- delafossite CuInO2 (R-3m), (11-20) surface, 5.0 Å film: PBE IP 4.7 eV
- monoclinic ordered GaAs0.75Sb0.25 (010) surface (Cm), 4.1 Å film: vdW-DF-cx IP 5.3 eV
- MgCdSe2 (I-42d), (110) surface, 8.5 Å film: PBEsol IP 6.1 eV
- rhombohedral Mg2AsCl (11-20) surface (R3m), 6.5 Å film: SCAN IP 4.7 eV
- CsRbI2, (11-20) film, about 11 Å thick ({110} on the underlying cubic axes), with Tl for the outermost Rb: r²SCAN IP 5.6 eV
- LaYO3 (lanthanum yttriate), (010) film, about 8 Å thick (on the ordered crystal's own axes): HSE06@PBE IP 5.4 eV
- cubic CsRbSnBr6 (110) surface (F-43m), 3.9 Å film: PBE IP 6.5 eV
- hexagonal ordered Mg0.5Zn0.5Se (10-10) surface (P6_3mc), 3.6 Å film: HSE06 IP 6.6 eV
- rhombohedral ordered Mg0.5Zn0.5O (11-20) surface (R-3m), 9.0 Å film: PBE IP 4.6 eV
- orthorhombic BAl2As2Sb (100) surface (Imm2), 3.9 Å film: TPSS IP 5.4 eV
- rhombohedral NaLaOSe (11-20) surface (R3m), 12.0 Å film: PBE IP 4.1 eV
- Cs4NF (C2/m), (010) surface, 4.5 Å film: WC (remark: doubtful: the pseudopotential, basis or grid may have caused an error) IP 0.4 eV
- orthorhombic ordered Mg0.25Cd0.75O (010) surface (Amm2), 8.6 Å film: LDA IP 5.7 eV
- wurtzite zinc telluride (10-10) surface, 11.3 Å film: PBE IP 5.2 eV [experiment: ZnTe (cubic): ionisation energy = 5.76 eV (298 K, photoelectric threshold)]
- Bi4S3Te3 (C2/m), sheet, 1 layer: r²SCAN+D4 IP 5.7 eV
- GeO2 (P43212), (100) surface, 10.0 Å film: PBEsol IP 8.3 eV